| Crystal | Space group | Functional | Result |
|---|---|---|---|
| R-3m KErS2(10-14) on F-43m InP(110) | - | r2SCAN+rVV10 | ideal work of separation 0.588 J m⁻²; minimum atom–atom distance between film and substrate 2.65 Å; dipole potential step across the interface -1.08 eV |
| ThNiAs2 | P4/nmm, tetragonal | r²SCAN | average volume per atom 19.5 Å^3/atom |
| P42/mnm MoO2(100) on Pnma BaCO3(001) | - | r2SCAN+rVV10 | minimum atom–atom distance between film and substrate 2.87 Å; dipole potential step across the interface 1.86 eV |
| CoS2 (100) on a BaCu2O2 (001) substrate | - | r2SCAN+rVV10 | minimum atom–atom distance between film and substrate 2.18 Å; dipole potential step across the interface 1.53 eV |